First-principles data

Within r²SCAN+U, Ca5MnO6 in C2/m is found to have an elastic constant C11 of 227 GPa, an elastic constant C12 of 68.6 GPa, an elastic constant C13 of 70.0 GPa, an elastic constant C22 of 226 GPa, an elastic constant C23 of 75.2 GPa and an elastic constant C33 of 220 GPa.
La6Sb4O12Se3 in Fd-3m was studied in r²SCAN, where its average QTAIM atomic volume of La equals 19.2 Å3, its average QTAIM atomic volume of Sb equals 20.0 Å3, its average QTAIM atomic volume of O equals 13.9 Å3 and its average QTAIM atomic volume of Se equals 34.0 Å3.
AlTeSe4 in #10 was studied in r²SCAN+rVV10, where its L* equals 68, its CIELAB a* (+ red, − green) equals -2, its CIE 1976 b* coordinate equals -3 and its chroma in the CIE L*a*b* colour space equals 3.
Hf5Mn4Rh in #123 was studied in r²SCAN, where its zz component of the Rh electric-field-gradient tensor in its principal axis system equals -5.69 ×10²¹ V/m² and its (Vxx − Vyy)/Vzz at the Rh site equals 0.00.
MgTaB4 in #191 was studied in r²SCAN (remark: metallic, and in good metals electrons carry most of the heat), where its K/μ equals 1.12, its longitudinal speed of sound equals 7.91 km s⁻¹, its shear-wave speed cs equals 5.05 km s⁻¹, its Debye-averaged speed of sound equals 5.55 km s⁻¹, its θD equals 784 K and its κph,min equals 2.3 W m⁻¹ K⁻¹.
CsCuRuF6 in #15 was studied in r²SCAN, where its magnetic moment equals 0.0 μB/atom.
Within r²SCAN+rVV10 shifted to the HSE06 gap, VO(S2O7)(SO4) in #2 is found to have a n(589 nm) at 23° from the b axis of 1.41, a refractive index at 589 nm at 29° to the c axis of 1.96 and a principal refractive index at 589 nm (9° from a) of 2.06.
Within r²SCAN+rVV10, HgBrCl in #11 is found to have an average Bader charge of Hg of 0.81 e, an average Bader charge of Br of -0.34 e and an average Bader charge of Cl of -0.47 e.
Within r²SCAN+U, Li2Fe2Mo3O12 in #60 is found to have a me* along b of 7.2 m_e, an electron effective mass along [001] of 14 m_e and an electron effective mass along a of 17 m_e.
Within r²SCAN, PrNiGa2 in #65 is found to have an average QTAIM atomic volume of Pr of 21.1 Å3, an average QTAIM atomic volume of Ni of 15.9 Å3 and an average QTAIM atomic volume of Ga of 19.9 Å3.
VMnAs in #38 was studied in r²SCAN, where its heat of formation equals -0.4 eV/atom.
FrCmTe2 in R-3m was studied in r²SCAN+rVV10, where its heat of formation equals -1.5 eV/atom.
Within r²SCAN+rVV10, C12H12CdI2N2 in C2/c is found to have a mean atomic volume of 12 A^3/atom.
Mg4Rh2GaAl in #187 was studied in r²SCAN, where its unscreened free-electron (Drude) plasma energy equals 5.65 eV, its lowest principal unscreened plasma frequency equals 4.20 eV, its energy of the lowest-lying plasmon equals 14.25 eV, its −Re(ε)/Im(ε) at a wavelength of 633 nm equals 0.07, its total solar absorptance of an opaque surface equals 37 % and its luminous transmittance of a 10 nm thick film equals 29 %.
MnZrTaO6 in P42nm was studied in r²SCAN+U, where its magnitude of the Zr quadrupole coupling constant equals 33.1 MHz, its highest ν_NQR(Zr) equals 9.84 MHz, its zz component of the Ta electric-field-gradient tensor in its principal axis system equals -26.5 ×10²¹ V/m², its (Vxx − Vyy)/Vzz at the Ta site equals 0.40, its magnitude of the Ta quadrupole coupling constant equals 2028 MHz and its highest ν_NQR(Ta) equals 428 MHz.
VFeBeGa in #216 was studied in r²SCAN, where its heat of formation equals -0.1 eV/atom.
Within r²SCAN, AgVF6 in #166 is found to have a mean atomic volume of 12 A^3/atom.
Within r²SCAN, PdSn2 in I41/acd is found to have a bulk modulus B0 of 92 GPa.
Ba10Y5Cu15O32 in #2 was studied in r²SCAN+U, where its mean atomic volume equals 14 A^3/atom.
La3Pd4Cu4 in #71 was studied in r²SCAN, where its reflectance at 450 nm equals 45 %, its reflectance at 550 nm equals 50 %, its reflectance at 633 nm equals 52 % and its reflectance at 650 nm equals 52 %.
Within r²SCAN+rVV10, La5SnSb4 in #87 is found to have a Fermi-level density of states g(EF) in the presence of SOC of 0.46 per eV per atom.
Within r²SCAN, La3Ag9Au2 in Immm is found to have a mean atomic volume of 22 A^3/atom.
Within r²SCAN+U, AlCrNbO6 in #102 is found to have an electron DOS effective mass of 7.2 m_e, a 300 K effective density of conduction-band states NC of 4.9e+20 cm⁻³, an energy difference from the first conduction band to the next with the same spin of 0.00 eV, an energy distance to the bottom of the conduction band of opposite spin of 1.68 eV, an effective hole mass of 2.3 m_e and a hole DOS mass mdh of 1.9 m_e.
Within r²SCAN, Sc6Ga2C in #225 is found to have a site-averaged Sc spin moment (incl. induced contributions) of 0.19 μ_B and a site-averaged C spin moment (incl. induced contributions) of 0.04 μ_B.
Within r²SCAN, MgIn2Sn6 in #12 is found to have an interband imaginary permittivity ε″ at 0.5 eV of 11, an interband imaginary permittivity ε″ at 0.75 eV of 15, an interband imaginary permittivity ε″ at 1 eV of 18, an interband imaginary permittivity ε″ at 1.25 eV of 21, an interband imaginary permittivity ε″ at 1.5 eV of 19 and an interband imaginary permittivity ε″ at 2 eV of 17.
NaErP2S6 in #2 was studied in r²SCAN, where its mean atomic volume equals 22 A^3/atom.
Within r²SCAN, BaIn2HfF8 in #10 is found to have an electron DOS effective mass of 0.82 m_e, a 300 K effective density of conduction-band states NC of 1.8e+19 cm⁻³, an energy difference between the first and second conduction bands of 1.02 eV, an effective hole mass of 1.6 m_e, a hole DOS mass mdh of 2.1 m_e and a hole effective density of states (Nv) at 300 K of 7.4e+19 cm⁻³.
CsBa2BiO5 in Immm was studied in HSE, where its calculated energy band gap equals 2.8 eV.
Within r²SCAN+U, BaLaBiNiO6 in #1 is found to have an electron DOS effective mass of 0.48 m_e, a 300 K effective density of conduction-band states NC of 8.4e+18 cm⁻³, an energy difference from the first conduction band to the next with the same spin of 1.25 eV, an effective hole mass of 1.2 m_e, a hole DOS mass mdh of 2.4 m_e and a hole effective density of states (Nv) at 300 K of 9.1e+19 cm⁻³.
Within r²SCAN+U, K2NaMoO4 in I-4 is found to have a hole eff. mass (ab plane) of 9.9 m_e and a hole effective mass along the c axis of 9.4 m_e.
KCu7CdO2(SeO3)2Cl9 in #12 was studied in r²SCAN shifted to the HSE06 gap, where its refractive index nb at 589 nm equals 2.01, its principal refractive index at 589 nm (8° from a) equals 2.01 and its refractive index n for 589 nm light polarised almost normal to the a–b plane equals 2.05.
Within r²SCAN shifted to the HSE06 gap, YOF in P21/c is found to have an optical absorption edge at 1 μm⁻¹ (direct transitions only) of 6.85 eV, a calculated blueshift of the absorption onset from the bandgap of 0.19 eV, an optical absorption edge at 10 μm⁻¹ (direct transitions only) of 7.30 eV, an α at 589 nm (direct transitions only) of 0.00 per μm and an ideal solar conversion efficiency of a 0.5 micron thick PV cell without phonon-assisted absorption of 0.0 %.